Simulation summary

formula, case, method, remark, result
gas-phase dissociative ionization e⁻ + InH2(OSiMe3) → InH(OSiMe3)⁺ + H + 2 e⁻, -, B2GP-PLYP-D3(BJ)//ωB97X-D3(BJ), not checked against measurements, thermochemical threshold energy at 0 K 9.57 eV
"free-standing Hf0.5Zr0.5O2 slab (parent phase: monoclinic P21/c, orientation: (-111), cation layers: 5)", "Hf and Zr ordered on alternate planes, bare slab with its in-plane cell relaxed, areas taken before relaxation", r2SCAN+rVV10, not checked against measurements, "mean bond length in cation layer 1 (counted from the surface, mean of both faces) 2.108 Å; mean bond length in cation layer 2 (counted from the surface, mean of both faces) 2.128 Å; mean bond length in cation layer 3 (counted from the surface, mean of both faces) 2.128 Å"
a-Si3N4 slab terminated by NH2 (4.3 nm⁻²) and NH (4.3 nm⁻²), "reaction N-H* + Ru(EtCp)(dmpd) → N-Ru(EtCp)* + Hdmpd (Ru(EtCp)(dmpd) = (2,4-dimethylpentadienyl)(ethylcyclopentadienyl)ruthenium) at a full inhibitor layer of acetylacetone (enol) (bound by Hacac + NH2* → C5H7O2* + NH3; 3.4 per nm²), 10 Pa gas pressure, 1.16 nm² cell", transition-state theory on r2SCAN+rVV10, "not checked against measurements; from a constrained structure, not a true saddle; its edge-sharing tetrahedra may be unusually reactive; one patch of a glass that a learned potential made; other bonds change too; the slab has a lower form; with estimated vibrations", Arrhenius activation energy of the reaction from the adsorbed state (250 °C) 6.08 eV; log10 of the prefactor of the reaction from the adsorbed state in s⁻¹ (250 °C) 14.3; log10 of the rate constant of the reaction from the adsorbed state in s⁻¹ (250 °C) -44.3; log10 of the reaction probability per collision (250 °C) -57.1
baddeleyite-type HfO2, "vacancy–lanthanum complex (Va_O–La_Hf), charge +2, spin 1/2, on the O site with 3 Hf at a mean 2.08 Å, about C1 symmetry, nucleus: O with 3 Hf at 2.04 to 2.14 Å, 2.77 Å from the atom with the most spin", DD-PBE0 on HSE06 geometries, -, isotropic ¹⁷O hyperfine coupling a -6.12 MHz; axial ¹⁷O hyperfine coupling b (A∥ = a + 2b) -6.93 MHz; quadrupole coupling eQVzz/h of ¹⁷O -0.89 MHz; net spin on the atom (in its Voronoi cell) 0.039 electrons
the reaction AlH(CH3)2Cl* + Ir(CO)3* → Ir(CH3)(CO)3* + AlH(CH3)Cl* on Al/Ir-terminated IrAl(110), -, harmonic transition-state theory on rev-vdW-DF2, this method missed its lab check on barriers; a bond is so stretched that an adsorbate may be little more than its pieces, "log10 of the forward rate constant in s⁻¹ (200 °C, per site at unit coverages) -2.8; log10 of the forward rate constant in s⁻¹ (300 °C, per site at unit coverages) 0.0; log10 of the forward rate constant in s⁻¹ (400 °C, per site at unit coverages) 2.1; log10 of the backward rate constant in s⁻¹ (300 °C, per site at unit coverages) -1.8"
Ta(NH)I2* → TaI2* + NH* on the N-terminated ε-TaN(10-11) surface, -, harmonic transition-state theory on rev-vdW-DF2, this method missed its lab check on barriers; the saddle has no imaginary mode on a rigid slab, "log10 of the forward rate constant in s⁻¹ (200 °C) 2.6; log10 of the forward rate constant in s⁻¹ (300 °C) 4.3; log10 of the forward rate constant in s⁻¹ (400 °C) 5.5; log10 of the backward rate constant in s⁻¹ (300 °C, per site at unit coverages) 7.3"
the reaction Co(iPr-amd)2* + H* → Co(iPr-amd)* + HiPr-amd* on Co/Si-terminated CoSi(100), "HiPr-amd: N,N'-diisopropylacetamidine, iPr-amd: N,N'-diisopropylacetamidinate", optB88-vdW//rev-vdW-DF2, "the same calculation in rev-vdW-DF2 missed its lab check; close to its periodic image, so may depend on the cell's size; the barrier may be far too high, as the path may not begin at the reactant's lowest pose", activation barrier from the separately adsorbed reactants 1.16 eV
"amorphous mixed oxide of indium, gallium and zinc in the atomic proportions 3:1:1", "O atom (bonded to 2 In and 1 Ga at 1.86 to 2.08 Å), defect-free, melt-quenched sample 1", DFT-r2SCAN, such values missed their lab check; a learned potential made the glass, quadrupole coupling C_Q of ¹⁷O 5.40 MHz; field-gradient asymmetry η 0.35
isolated neutral Te–Re atom pair, "lowest potential curve found, separated-atom asymptote set to zero", scalar-relativistic MP2, "not checked against measurements; lacks spin-orbit coupling, which matters here", interaction energy (1.8 Å apart) 6.678 eV; interaction energy (2 Å apart) 0.804 eV; interaction energy (2.2 Å apart) -1.726 eV; interaction energy (2.4 Å apart) -2.247 eV
elementary step CCH2CH2C* + O* → CCH2CHC* + OH* on Ru(0001), -, harmonic transition-state theory on RPBE//rev-vdW-DF2, -, "log10 of the forward rate constant in s⁻¹ (200 °C, per site at unit coverages) -3.7; log10 of the forward rate constant in s⁻¹ (300 °C, per site at unit coverages) -0.9; log10 of the forward rate constant in s⁻¹ (400 °C, per site at unit coverages) 1.2; log10 of the backward rate constant in s⁻¹ (300 °C, per site at unit coverages) 4.4"
amorphous indium gallium oxide with an atomic In:Ga ratio of 1:5, "Ga atom (neighbours O at 1.94, 1.94, 1.98, 1.98 and 2.00 Å; nearest metal Ga at 2.91 Å; 2.5 Å from the defect) at an O vacancy (charge +2; the missing O was bonded to 3 Ga; nearest metals Ga at 2.0 Å, Ga at 2.1 Å, Ga at 2.5 Å, In at 3.0 Å and Ga at 3.3 Å)", DFT-r2SCAN, such values missed their lab check; a learned potential made the glass, quadrupole coupling C_Q of ⁷¹Ga 23.6 MHz; field-gradient asymmetry η 0.04
amorphous In-Ga-Zn oxide (In:Ga:Zn = 5:1:6), "O atom (bonded to 2 In and 1 Zn at 1.95 to 2.14 Å), defect-free, quenched sample 2", LAK on r2SCAN geometries, such values missed their lab check; a learned potential made the glass, quadrupole coupling C_Q of ¹⁷O 4.34 MHz
Pbcn-phase HfO2 with Sn substituting 37.5% of the cations, "zero pressure, one Hf20Sn12O64 SQS", r2SCAN+rVV10, not checked against measurements; the monoclinic phase is strongly distorted, energy relative to the monoclinic phase -19.8 meV per formula unit
the reaction 3 Ir(acac)3(g) + 5 SiH3CH3(g) → Ir3Si5(s) + 9 CH3CHCH2(g) + 9 CH2CO(g) + 1/4 C2H4(g) + 9/2 CO2(g) + 10 H2(g), acac: acetylacetonate, RPBE//rev-vdW-DF2, "this method missed its lab check, putting depositions too far uphill", electronic reaction energy 5.49 eV; reaction free energy with each gas at 1 bar (200 °C) -14.92 eV; reaction free energy with each gas at 1 bar (300 °C) -18.67 eV; reaction free energy with each gas at 1 bar (400 °C) -22.41 eV
zinc-blende Si0.5Ge0.5, "rhenium-on-silicon substitution, chemically ordered alloy, total spin moment of 1 μ_B in the 0 charge state and 0 μ_B in the -1 charge state", DFT-r2SCAN, such values missed their lab check, emission width at 0 K (electron capture at charge 0) 0.08 eV; emission width at 0 K (hole capture at charge -1) 0.07 eV
a-SiO2 (4.1 OH/nm²), "reaction CHO2* + H2 → HCOOH + H* at a full inhibitor layer of HCOOH (bound by HCOOH + OH* → CHO2* + H2O; 4.1 per nm²), 10 Pa gas pressure, 1.45 nm² cell", transition-state theory on ωB97M-V//r2SCAN+rVV10, r2SCAN+rVV10 missed its lab check on layers' densities and losses; one patch of a glass that a learned potential made; the slab has a lower form, Arrhenius activation energy of the reaction from the adsorbed state (250 °C) 1.30 eV; log10 of the rate constant of the reaction from the adsorbed state in s⁻¹ (250 °C) -3.1; log10 of the reverse rate constant in s⁻¹ (250 °C) 4.7; Arrhenius activation energy of desorption of the gaseous product (250 °C) 0.40 eV; log10 of the rate constant of desorption of the gaseous product in s⁻¹ (250 °C) 11.8; log10 of the reaction probability per collision (250 °C) -15.7
germanium in place of an titanium atom in amorphous TiN, "sample mean, one value per site", RPBE on r2SCAN geometries, not checked against measurements; a learned potential made the glass; some hops don't start from their lowest state; sites were chosen for an easy hop of the host's atom, barrier to hop into a neighbouring Ti vacancy 0.70 eV
hydroxylated m-ZrO2(-111) with 4.5 bridging OH/nm², "reaction C2H3O2* + H2O → AcOH + OH* at a full inhibitor layer of acetic acid (bound by AcOH + OH* → C2H3O2* + H2O; 4.5 per nm²), cell footprint 1.33 nm²", HSE06-D3(BJ)//r2SCAN+rVV10, r2SCAN+rVV10 missed its lab check on layers' densities and losses, reaction energy (from the separated reactants to the adsorbed products) 0.15 eV; reaction energy (from the separated reactants to the separated products) 1.10 eV; desorption energy of the gaseous product 0.95 eV
aqueous cleavage of the Si-Si bond of SiH3-SiH3 (a cluster model of silicon) by two HF, "explicit solvation by 3 extra waters, 1 molar etchant in preassociated form, direct channel, not via an adduct", DLPNO-CCSD(T)/CBS//B3LYP-D4 plus ωB97M-V/SMD solvation, this method missed its lab check, "Gibbs energy barrier at 25 °C (largest rise from the reactants or any minimum reached first) 130.4 kJ/mol; log10 of the Eyring rate per bond in s⁻¹ (25 °C, 1 mol/L of preassociated etchant) -10.1"
reaction of RuOF4 with N2H4 to form RuO(NH2NH)F3 and HF in the gas phase, -, transition-state theory with Eckart tunneling on ωB97M-V//ωB97X-D3(BJ), "this method missed its lab check on rates; in ωB97M-V at 300 °C it's limited by collisions, so only an upper bound; overstated, as the saddle lies below the reactants", "log10 of the rate constant in cm³ molecule⁻¹ s⁻¹ (100 °C, high-pressure limit) -9.4; log10 of the rate constant in cm³ molecule⁻¹ s⁻¹ (200 °C, high-pressure limit) -9.3; log10 of the rate constant in cm³ molecule⁻¹ s⁻¹ (300 °C, high-pressure limit) -9.4; log10 of the rate constant in cm³ molecule⁻¹ s⁻¹ (400 °C, high-pressure limit) -9.6"
the gas-phase reaction Mo(OEt)5 → Mo(OEt)4 + OEt, -, a collision-limit estimate on ωB97M(2)//PBE0-D3(BJ), not checked against measurements, log10 of an upper bound on the high-pressure rate constant in s⁻¹ (200 °C) -14.4; log10 of an upper bound on the high-pressure rate constant in s⁻¹ (300 °C) -8.2; log10 of an upper bound on the high-pressure rate constant in s⁻¹ (400 °C) -3.9
ZnI2 adsorbed on Mo(110), -, rev-vdW-DF2, "a bond is so stretched that an adsorbate may be little more than its pieces; some starts fell apart, so it may be short-lived", zero-point energy change on adsorption 0.01 eV; net Bader charge on the adsorbate -0.76 e; work function change on adsorption (one adsorbate per 1.12 nm²) -0.58 eV; highest harmonic wavenumber of the adsorbate 155 cm-1
"initially bare Rh(100), after adsorbing 20.9 O per nm²", 1.15 nm² cell, rev-vdW-DF2//r2SCAN+rVV10, "a rebuilt layer, which a real surface needn't reach; its electronic state is in doubt; r2SCAN+rVV10 missed its lab check on level shifts; r2SCAN+rVV10's magnetism here may be an artefact; this coverage is unstable against its neighbours, or a lower structure was missed", work function 6.76 eV; change in work function from the unmodified surface 1.38 eV
cubic diamond (C), "oxygen in an interstitial position, charge 0, atom: C with 4 C at 1.46 to 1.55 Å, 3.2 Å from the defect", HSE06 ΔSCF on r2SCAN geometries, such values missed their lab check, core-level C 1s binding-energy shift (relative to the perfect crystal) -0.27 eV